Relaxed structures from a DFT study of MeOH adsorbed on Ge(110), with one H on each top Ge atom

They can include metastable forms and reference structures, such as a clean host or a free molecule. Learned potentials proposed many of the starting structures, and made any amorphous part.

A slab (CGe60H28O), relaxed in r2SCAN+rVV10 with the first 24 atoms held:
90
Lattice="11.9997 0 0 0 11.3135 0 0 0 27" pbc="T T F"
H 2 0.518 5
H 6 0.518 5
H 10 0.518 5
H 0 3.724 5
H 4 3.724 5
H 8 3.724 5
H 2 6.175 5
H 6 6.175 5
H 10 6.175 5
H 0 9.381 5
H 4 9.381 5
H 8 9.381 5
Ge 2 1.414 6.253
Ge 6 1.414 6.253
Ge 10 1.414 6.253
Ge 0 2.828 6.253
Ge 4 2.828 6.253
Ge 8 2.828 6.253
Ge 2 7.071 6.253
Ge 6 7.071 6.253
Ge 10 7.071 6.253
Ge 0 8.485 6.253
Ge 4 8.485 6.253
Ge 8 8.485 6.253
Ge 2 -0.001 8.233
Ge 6 -0.001 8.233
Ge 10 -0.001 8.233
Ge 0 4.243 8.233
Ge 4 4.242 8.233
Ge 8 4.242 8.233
Ge 2 5.654 8.23
Ge 6 5.655 8.233
Ge 9.999 5.655 8.232
Ge 0 9.901 8.232
Ge 4 9.901 8.233
Ge 8 9.9 8.233
Ge 1.998 1.411 10.228
Ge 6.001 1.413 10.226
Ge 10.001 1.41 10.228
Ge -0.001 2.828 10.226
Ge 3.999 2.827 10.226
Ge 8.002 2.828 10.226
Ge 1.999 7.073 10.217
Ge 6 7.071 10.225
Ge 10 7.071 10.222
Ge -0.001 8.487 10.224
Ge 4 8.486 10.225
Ge 8.001 8.487 10.226
Ge 6.002 -0.001 12.219
Ge 4 4.244 12.217
Ge 8.003 4.245 12.218
Ge 11.996 4.249 12.215
Ge 1.999 5.658 12.207
Ge 6 5.656 12.218
Ge 9.998 5.667 12.22
Ge 0 9.879 12.232
Ge 4 9.902 12.218
Ge 8.002 9.898 12.222
Ge 1.993 11.306 12.22
Ge 10.006 11.307 12.221
Ge 1.999 1.429 14.189
Ge 6.001 1.431 14.189
Ge 10 1.429 14.191
Ge 0 2.816 14.185
Ge 3.999 2.813 14.188
Ge 8.001 2.815 14.19
Ge 2.003 7.087 14.177
Ge 6.002 7.085 14.191
Ge 9.994 7.077 14.207
Ge 4.004 8.47 14.188
Ge 8.001 8.469 14.195
Ge 11.993 8.46 14.222
H 1.996 0.538 15.447
H 5.999 0.536 15.444
H 10.004 0.539 15.448
H 0.002 3.713 15.442
H 3.997 3.708 15.443
H 8.001 3.709 15.445
H 2.043 6.153 15.408
H 5.997 6.189 15.444
H 9.966 6.156 15.436
H 0.009 9.396 15.44
H 3.994 9.362 15.445
H 7.994 9.367 15.446
H 0.367 6.247 16.844
O 11.969 7.047 17.2
H 1.786 8.091 17.169
C 0.987 7.79 17.858
H 0.514 8.689 18.25
H 1.427 7.232 18.69

A slab (CGe60H28O), relaxed in r2SCAN+rVV10 with the first 24 atoms held:
90
Lattice="11.9997 0 0 0 11.3135 0 0 0 27" pbc="T T F"
H 2 0.518 5
H 6 0.518 5
H 10 0.518 5
H 0 3.724 5
H 4 3.724 5
H 8 3.724 5
H 2 6.175 5
H 6 6.175 5
H 10 6.175 5
H 0 9.381 5
H 4 9.381 5
H 8 9.381 5
Ge 2 1.414 6.253
Ge 6 1.414 6.253
Ge 10 1.414 6.253
Ge 0 2.828 6.253
Ge 4 2.828 6.253
Ge 8 2.828 6.253
Ge 2 7.071 6.253
Ge 6 7.071 6.253
Ge 10 7.071 6.253
Ge 0 8.485 6.253
Ge 4 8.485 6.253
Ge 8 8.485 6.253
Ge 0 4.244 8.232
Ge 4 4.244 8.233
Ge 8 4.244 8.233
Ge 2 5.656 8.233
Ge 6 5.657 8.233
Ge 10 5.656 8.233
Ge 0 9.9 8.233
Ge 4 9.899 8.233
Ge 8.001 9.899 8.233
Ge 2.001 11.311 8.231
Ge 6 11.312 8.233
Ge 10 11.312 8.232
Ge 2 1.416 10.218
Ge 6.001 1.414 10.225
Ge 10.001 1.414 10.223
Ge -0.001 2.83 10.223
Ge 4.001 2.83 10.224
Ge 8.001 2.83 10.226
Ge 1.999 7.068 10.227
Ge 6.002 7.07 10.226
Ge 10.001 7.067 10.228
Ge 0 8.486 10.226
Ge 4 8.484 10.226
Ge 8.002 8.486 10.227
Ge 2 0.001 12.208
Ge 6.002 0 12.218
Ge 9.999 0.011 12.221
Ge 0 4.224 12.228
Ge 4 4.246 12.217
Ge 8.003 4.241 12.222
Ge 1.994 5.65 12.219
Ge 6.003 5.656 12.219
Ge 10.007 5.651 12.221
Ge 4 9.901 12.217
Ge 8.004 9.902 12.218
Ge 11.996 9.905 12.216
Ge 2.004 1.433 14.177
Ge 6.004 1.428 14.191
Ge 9.997 1.422 14.208
Ge 4.006 2.814 14.187
Ge 8.003 2.812 14.195
Ge 11.994 2.807 14.219
Ge 2 7.085 14.189
Ge 6.002 7.088 14.189
Ge 10.001 7.086 14.19
Ge 0.001 8.472 14.186
Ge 4 8.47 14.188
Ge 8.002 8.472 14.19
H 2.041 0.502 15.412
H 5.997 0.532 15.445
H 9.975 0.503 15.44
H 0.011 3.747 15.434
H 3.997 3.707 15.444
H 7.995 3.711 15.447
H 1.997 6.194 15.447
H 6 6.193 15.444
H 10.005 6.195 15.448
H 0.003 9.37 15.443
H 3.998 9.364 15.443
H 8.002 9.366 15.445
H 0.408 0.641 16.872
H 1.799 2.506 17.149
O 11.996 1.439 17.217
C 1.004 2.217 17.847
H 0.52 3.123 18.209
H 1.452 1.694 18.698

A slab (CGe60H28O), relaxed in r2SCAN+rVV10 with the first 24 atoms held:
90
Lattice="11.9997 0 0 0 11.3135 0 0 0 27" pbc="T T F"
H 2 0.518 5
H 6 0.518 5
H 10 0.518 5
H 0 3.724 5
H 4 3.724 5
H 8 3.724 5
H 2 6.175 5
H 6 6.175 5
H 10 6.175 5
H 0 9.381 5
H 4 9.381 5
H 8 9.381 5
Ge 2 1.414 6.253
Ge 6 1.414 6.253
Ge 10 1.414 6.253
Ge 0 2.828 6.253
Ge 4 2.828 6.253
Ge 8 2.828 6.253
Ge 2 7.071 6.253
Ge 6 7.071 6.253
Ge 10 7.071 6.253
Ge 0 8.485 6.253
Ge 4 8.485 6.253
Ge 8 8.485 6.253
Ge 1.999 0 8.234
Ge 6 0 8.234
Ge 10 -0.001 8.233
Ge -0.001 4.243 8.233
Ge 4 4.243 8.232
Ge 8.001 4.243 8.233
Ge 2 5.655 8.232
Ge 6 5.655 8.232
Ge 10 5.656 8.235
Ge 0 9.9 8.231
Ge 4 9.901 8.233
Ge 8 9.9 8.231
Ge 1.998 1.416 10.225
Ge 6.002 1.417 10.225
Ge 10 1.414 10.225
Ge 3.999 2.828 10.223
Ge 8.003 2.834 10.229
Ge 11.997 2.833 10.229
Ge 1.999 7.067 10.224
Ge 5.999 7.068 10.224
Ge 10 7.068 10.231
Ge -0.001 8.483 10.219
Ge 3.999 8.484 10.224
Ge 8 8.482 10.218
Ge 5.999 -0.001 12.215
Ge 3.998 4.239 12.217
Ge 8.008 4.25 12.224
Ge 11.991 4.249 12.225
Ge 1.999 5.653 12.218
Ge 5.999 5.651 12.216
Ge 10 5.681 12.246
Ge 0.003 9.892 12.211
Ge 3.999 9.899 12.216
Ge 7.998 9.899 12.206
Ge 1.998 11.312 12.215
Ge 10.002 11.306 12.213
Ge 1.998 1.425 14.189
Ge 5.999 1.428 14.188
Ge 9.998 1.423 14.185
Ge 3.998 2.81 14.189
Ge 7.999 2.811 14.191
Ge 11.998 2.809 14.193
Ge 1.999 7.085 14.186
Ge 5.993 7.082 14.186
Ge 10.007 7.112 14.234
Ge 0.013 8.485 14.196
Ge 3.998 8.469 14.187
Ge 7.988 8.47 14.176
H 1.998 0.529 15.444
H 6 0.532 15.442
H 9.994 0.52 15.439
H 3.999 3.706 15.443
H 8.004 3.7 15.45
H 2.001 6.191 15.441
H 6.002 6.191 15.443
H 0.072 9.414 15.416
H 4 9.363 15.442
H 7.915 9.409 15.403
H 11.994 3.699 15.451
H 9.996 6.205 15.474
H 9.324 9.455 16.781
O 9.993 8.912 17.21
H 11.317 10.524 17.398
C 10.816 9.757 18
H 11.577 9.123 18.453
H 10.25 10.248 18.799

A slab (CGe60H28O), relaxed in r2SCAN+rVV10 with the first 24 atoms held:
90
Lattice="11.9997 0 0 0 11.3135 0 0 0 27" pbc="T T F"
H 2 0.518 5
H 6 0.518 5
H 10 0.518 5
H 0 3.724 5
H 4 3.724 5
H 8 3.724 5
H 2 6.175 5
H 6 6.175 5
H 10 6.175 5
H 0 9.381 5
H 4 9.381 5
H 8 9.381 5
Ge 2 1.414 6.253
Ge 6 1.414 6.253
Ge 10 1.414 6.253
Ge 0 2.828 6.253
Ge 4 2.828 6.253
Ge 8 2.828 6.253
Ge 2 7.071 6.253
Ge 6 7.071 6.253
Ge 10 7.071 6.253
Ge 0 8.485 6.253
Ge 4 8.485 6.253
Ge 8 8.485 6.253
Ge 2 0 8.233
Ge 6 -0.001 8.233
Ge 10 0 8.233
Ge 0 4.243 8.233
Ge 4 4.243 8.233
Ge 8 4.243 8.233
Ge 2 5.656 8.233
Ge 6 5.655 8.231
Ge 10 5.656 8.233
Ge 0 9.9 8.233
Ge 4 9.901 8.232
Ge 8 9.9 8.232
Ge 2 1.413 10.226
Ge 6 1.414 10.225
Ge 10 1.413 10.226
Ge 0 2.829 10.226
Ge 4 2.829 10.226
Ge 8.001 2.829 10.225
Ge 1.999 7.07 10.225
Ge 6.001 7.071 10.221
Ge 10 7.07 10.225
Ge 0 8.486 10.226
Ge 4 8.485 10.223
Ge 8.001 8.486 10.223
Ge 1.999 0 12.22
Ge 6.002 0 12.219
Ge 9.999 0 12.221
Ge -0.001 4.241 12.221
Ge 4 4.243 12.219
Ge 8.001 4.243 12.219
Ge 1.999 5.655 12.218
Ge 6.001 5.657 12.212
Ge 10 5.657 12.219
Ge 0 9.9 12.22
Ge 4.001 9.902 12.214
Ge 8 9.897 12.218
Ge 2.001 1.43 14.193
Ge 6.001 1.433 14.189
Ge 9.998 1.428 14.195
Ge -0.001 2.811 14.193
Ge 4 2.815 14.192
Ge 8.001 2.815 14.192
Ge 1.995 7.083 14.192
Ge 6.005 7.082 14.187
Ge 10 7.085 14.193
Ge 3.999 8.461 14.178
Ge 8.003 8.473 14.194
Ge 11.999 8.472 14.193
H 2.004 0.532 15.445
H 6.006 0.547 15.448
H 9.995 0.531 15.447
H 0 3.709 15.444
H 4.001 3.711 15.444
H 7.999 3.712 15.444
H 2.004 6.189 15.447
H 5.996 6.173 15.43
H 9.999 6.189 15.446
H 0.001 9.367 15.447
H 3.99 9.368 15.431
H 7.997 9.377 15.441
H 5.71 9.913 16.505
H 6.838 7.967 17.317
O 6.018 9.89 17.416
H 5.092 8.03 17.67
C 6.052 8.535 17.831
H 6.268 8.534 18.898
